Simulation summary

Bi on Sb's site in stibnite Sb2S3 (Pnma) (on the 4c site with 6 S neighbours at a mean 2.84 Å, with the pure elements as reservoirs) was studied in HSE06 (remark: a lower state may be missing; not checked against measurements), where its formation energy with Fermi level in mid gap equals -0.25 eV, its most stable charge with Fermi level in mid gap equals 0.00 e and its formation energy with Fermi level at valence band top (charge 0) equals -0.25 eV. A defect pair of a Te substitutional and an Au substitutional (Te_Si–Au_Si) in silicon (charge +1, spin 1, about C3v symmetry, nucleus: Si with 3 Si at 2.32 to 2.34 Å and 1 Au at 2.40 Å, 2.4 Å from the atom with the most spin, mean of 3 alike) was studied in PBEsol on HSE06 geometries (remark: the ground state is unsure), where its net spin on the atom (in its Voronoi cell) equals 0.205 electrons.